First-principles data

r2SCAN+D3(BJ) predicts that a sheet of ZrSnS3Se (Cm) (1 layer) has a cleaving energy of 0.30 J m⁻².

r²SCAN predicts that neutral nitrogen on the carbon site (NC) in Ti₃CrCN₃ (R3m) (supercell size: 32 atoms) has a density of states N(E) averaged over approximately EF ± 0.4 eV of 0.307 states/eV per atom, a degree of spin polarisation around EF of -19.09 %, a net spin magnetisation per cell of 9.119 μ_B and a highest spin magnetic moment among all atomic sites of 2.540 μ_B.